Simulation summary

We ran r²SCAN shifted to the HSE06 gap+SOC on K3Au3Sb2 (R-3m, #166) and found that its n_∞ is 3.23, its ε_inf is 10.4, its refractive index at 589 nm is 4.53, its long-wavelength refractive-index anisotropy is 0.126, its optical birefringence at 589 nm is 0.711 and its direct-transition absorption onset at α = 1 × 10⁴ cm⁻¹ is 1.15 eV.
When KLuS2 (P63/mmc) is calculated with r²SCAN+rVV10 shifted to the HSE06 gap, the n_∞ is 2.17, the ε_inf is 4.72, the refractive index at 589 nm is 2.26, the long-wavelength refractive-index anisotropy is 0.091, the optical birefringence at 589 nm is 0.113 and the ν_d is 18.
When CsPtO2 (Cmcm, #63) is calculated with r²SCAN+rVV10 shifted to the HSE06 gap, the n_∞ is 2.56, the ε_inf is 6.57, the long-wavelength refractive-index anisotropy is 1.846, the optical birefringence at 589 nm is 0.852, the direct-transition absorption onset at α = 1 × 10⁴ cm⁻¹ is 1.65 eV and the calculated blueshift of the absorption onset from the bandgap is 0.01 eV.
When SrNi4O8 (R-3m) is calculated with r²SCAN+U shifted to the HSE06 gap, the n_∞ is 2.42, the ε_inf is 5.88, the refractive index at 589 nm is 2.73, the long-wavelength refractive-index anisotropy is 0.461, the optical birefringence at 589 nm is 0.684 and the direct-transition absorption onset at α = 1 × 10⁴ cm⁻¹ is 2.03 eV.
When Li4Tb3BiSe8 (R-3m, #166) is calculated with r²SCAN shifted to the HSE06 gap, the n_∞ is 2.65, the ε_inf is 7.03, the refractive index at 589 nm is 2.89, the long-wavelength refractive-index anisotropy is 0.117, the optical birefringence at 589 nm is 0.163 and the direct-transition absorption onset at α = 1 × 10⁴ cm⁻¹ is 2.91 eV.
When K2TeBr4 (I4/mmm, #139) is calculated with r²SCAN+rVV10 shifted to the HSE06 gap, the n_∞ is 2.01, the ε_inf is 4.05, the refractive index at 589 nm is 2.12, the long-wavelength refractive-index anisotropy is 0.481, the optical birefringence at 589 nm is 0.590 and the direct-transition absorption onset at α = 1 × 10⁴ cm⁻¹ is 2.84 eV.
When MnAlBr6 (C2/m) is calculated with r²SCAN+U+rVV10 shifted to the HSE06 gap, the n_∞ is 2.27, the ε_inf is 5.14, the refractive index at 589 nm is 1.92, the long-wavelength refractive-index anisotropy is 0.526, the optical birefringence at 589 nm is 0.604 and the direct-transition absorption onset at α = 1 × 10⁴ cm⁻¹ is 1.11 eV.
We ran r²SCAN+U shifted to the HSE06 gap on Mn2O3 (P-1, #2) and found that its n_∞ is 2.35, its ε_inf is 5.53, its refractive index at 589 nm is 2.58, its long-wavelength refractive-index anisotropy is 0.106, its optical birefringence at 589 nm is 0.150 and its direct-transition absorption onset at α = 1 × 10⁴ cm⁻¹ is 2.67 eV. In experiments on Mn2O3 (Ia-3), the refractive index is 2.33 (at 589 nm, only one index listed).
When C12H17PS3 (P2_1, #4) is calculated with r²SCAN+rVV10 shifted to the HSE06 gap, the n_∞ is 1.80, the ε_inf is 3.24, the refractive index at 589 nm is 1.84, the long-wavelength refractive-index anisotropy is 0.121, the optical birefringence at 589 nm is 0.136 and the ν_d is 31.
When Mg7Al22O40 (Cm, #8) is calculated with r²SCAN shifted to the HSE06 gap, the n_∞ is 1.68, the ε_inf is 2.81, the refractive index at 589 nm is 1.69, the long-wavelength refractive-index anisotropy is 0.005, the optical birefringence at 589 nm is 0.005 and the ν_d is 79.
When Na6NiO4 (Cc, #9) is calculated with r²SCAN+U shifted to the HSE06 gap, the n_∞ is 1.73, the ε_inf is 2.99, the refractive index at 589 nm is 1.82, the long-wavelength refractive-index anisotropy is 0.067, the optical birefringence at 589 nm is 0.128 and the direct-transition absorption onset at α = 1 × 10⁴ cm⁻¹ is 2.47 eV.
We ran r²SCAN shifted to the HSE06 gap+SOC on NaCaBiBr6 (P-31c) and found that its n_∞ is 2.03, its ε_inf is 4.12, its refractive index at 589 nm is 2.15, its long-wavelength refractive-index anisotropy is 0.029, its optical birefringence at 589 nm is 0.034 and its ν_d is 10.
We ran r²SCAN+rVV10 shifted to the HSE06 gap on Li2Ba2BiP (P-6m2, #187) and found that its n_∞ is 2.94, its ε_inf is 8.64, its refractive index at 589 nm is 3.75, its long-wavelength refractive-index anisotropy is 0.179, its optical birefringence at 589 nm is 0.006 and its direct-transition absorption onset at α = 1 × 10⁴ cm⁻¹ is 1.47 eV.
When Rb2CrTe3O12 (R-3m, #166) is calculated with r²SCAN shifted to the HSE06 gap, the n_∞ is 1.94, the ε_inf is 3.75, the refractive index at 589 nm is 2.02, the long-wavelength refractive-index anisotropy is 0.159, the optical birefringence at 589 nm is 0.252 and the direct-transition absorption onset at α = 1 × 10⁴ cm⁻¹ is 2.51 eV.
We ran r²SCAN shifted to the HSE06 gap on RbAg(SO4)2 (C2/m, #12) and found that its n_∞ is 2.16, its ε_inf is 4.65, its refractive index at 589 nm is 3.20, its long-wavelength refractive-index anisotropy is 0.750, its optical birefringence at 589 nm is 3.272 and its direct-transition absorption onset at α = 1 × 10⁴ cm⁻¹ is 1.72 eV.
We ran r²SCAN+rVV10 shifted to the HSE06 gap on C15H16ClNO2S (P-1, #2) and found that its n_∞ is 1.79, its ε_inf is 3.20, its refractive index at 589 nm is 1.83, its long-wavelength refractive-index anisotropy is 0.293, its optical birefringence at 589 nm is 0.331 and its ν_d is 24.
We ran r²SCAN+U+rVV10 shifted to the HSE06 gap on NaTl2TiCl6 (P-1, #2) and found that its n_∞ is 1.92, its ε_inf is 3.70, its refractive index at 589 nm is 1.98, its long-wavelength refractive-index anisotropy is 0.009, its optical birefringence at 589 nm is 0.011 and its ν_d is 24.
We ran r²SCAN+rVV10 shifted to the HSE06 gap on C2H5N5 (P31) and found that its n_∞ is 1.69, its ε_inf is 2.85, its refractive index at 589 nm is 1.71, its long-wavelength refractive-index anisotropy is 0.117, its optical birefringence at 589 nm is 0.123 and its ν_d is 49.
We ran r²SCAN+rVV10 shifted to the HSE06 gap on C14H12BrNO4 (C2, #5) and found that its n_∞ is 1.76, its ε_inf is 3.09, its refractive index at 589 nm is 1.80, its long-wavelength refractive-index anisotropy is 0.303, its optical birefringence at 589 nm is 0.340 and its ν_d is 25.
We ran r²SCAN shifted to the HSE06 gap on ZnNpO4 (Cmmm) and found that its n_∞ is 2.22, its ε_inf is 4.93, its refractive index at 589 nm is 2.30, its long-wavelength refractive-index anisotropy is 0.278, its optical birefringence at 589 nm is 0.317 and its ν_d is 21.
We ran r²SCAN shifted to the HSE06 gap on CaIn2F8 (C2/m, #12) and found that its n_∞ is 1.56, its ε_inf is 2.43, its refractive index at 589 nm is 1.57, its long-wavelength refractive-index anisotropy is 0.031, its optical birefringence at 589 nm is 0.032 and its ν_d is 79.
When BiAuO3 (Cmcm) is calculated with r²SCAN shifted to the HSE06 gap, the n_∞ is 2.73, the ε_inf is 7.48, the refractive index at 589 nm is 3.20, the long-wavelength refractive-index anisotropy is 0.933, the optical birefringence at 589 nm is 1.684 and the direct-transition absorption onset at α = 1 × 10⁴ cm⁻¹ is 2.32 eV.
We ran r²SCAN+U shifted to the HSE06 gap on CrF3 (Pm-3m, #221) and found that its n_∞ is 1.51, its ε_inf is 2.28, its refractive index at 589 nm is 1.52, its ν_d is 52, its direct-transition absorption onset at α = 1 × 10⁴ cm⁻¹ is 5.56 eV and its calculated blueshift of the absorption onset from the bandgap is 0.53 eV. Experimentally, CrF3 (R-3c) has a refractive index of 1.582 (at 589 nm, along c).
When NiCo3F8 (P1, #1) is calculated with r²SCAN+U shifted to the HSE06 gap, the n_∞ is 1.49, the ε_inf is 2.21, the refractive index at 589 nm is 1.50, the long-wavelength refractive-index anisotropy is 0.027, the optical birefringence at 589 nm is 0.029 and the ν_d is 58.
We ran r²SCAN shifted to the HSE06 gap on BaNd2ZnO5 (I4/mcm, #140) and found that its n_∞ is 2.03, its ε_inf is 4.14, its refractive index at 589 nm is 2.07, its long-wavelength refractive-index anisotropy is 0.015, its optical birefringence at 589 nm is 0.016 and its ν_d is 38.
We ran r²SCAN+rVV10 shifted to the HSE06 gap on Sr5Ga2As6 (Pbam) and found that its n_∞ is 3.15, its ε_inf is 9.94, its refractive index at 589 nm is 3.74, its long-wavelength refractive-index anisotropy is 0.228, its optical birefringence at 589 nm is 0.439 and its direct-transition absorption onset at α = 1 × 10⁴ cm⁻¹ is 1.21 eV.
We ran r²SCAN+rVV10 shifted to the HSE06 gap on C15H12O2S (P-1, #2) and found that its n_∞ is 1.88, its ε_inf is 3.52, its refractive index at 589 nm is 1.96, its long-wavelength refractive-index anisotropy is 0.487, its optical birefringence at 589 nm is 0.605 and its ν_d is 13.
We ran r²SCAN shifted to the HSE06 gap on Ba3MoO6 (R-3, #148) and found that its n_∞ is 2.05, its ε_inf is 4.21, its refractive index at 589 nm is 2.13, its long-wavelength refractive-index anisotropy is 0.026, its optical birefringence at 589 nm is 0.028 and its ν_d is 18.
We ran r²SCAN+rVV10 shifted to the HSE06 gap on trigonal Se (P3_121, #152) and found that its n_∞ is 3.21, its ε_inf is 10.3, its refractive index at 589 nm is 4.14, its long-wavelength refractive-index anisotropy is 0.621, its optical birefringence at 589 nm is 1.095 and its direct-transition absorption onset at α = 1 × 10⁴ cm⁻¹ is 1.73 eV. Measurements on Se (P3121) find a refractive index of 2.79 (trigonal, single crystal, at 1060 nm, least principal value), an electronic permittivity of 13.3 (along c, 298 K, crystalline) and a size of the birefringence of 1.04 (trigonal).
When Ba4CuInS6 (P21/c) is calculated with r²SCAN+rVV10 shifted to the HSE06 gap, the n_∞ is 2.26, the ε_inf is 5.10, the refractive index at 589 nm is 2.38, the long-wavelength refractive-index anisotropy is 0.038, the optical birefringence at 589 nm is 0.047 and the direct-transition absorption onset at α = 1 × 10⁴ cm⁻¹ is 2.83 eV.
We ran r²SCAN+rVV10 shifted to the HSE06 gap on Ca2PbBr6 (C2/m, #12) and found that its n_∞ is 1.93, its ε_inf is 3.71, its refractive index at 589 nm is 1.99, its long-wavelength refractive-index anisotropy is 0.069, its optical birefringence at 589 nm is 0.077 and its ν_d is 22.
We ran r²SCAN+rVV10 shifted to the HSE06 gap on KTlTcBr6 (P-31c, #163) and found that its n_∞ is 2.13, its ε_inf is 4.53, its refractive index at 589 nm is 2.39, its long-wavelength refractive-index anisotropy is 0.003, its optical birefringence at 589 nm is 0.043 and its direct-transition absorption onset at α = 1 × 10⁴ cm⁻¹ is 2.41 eV.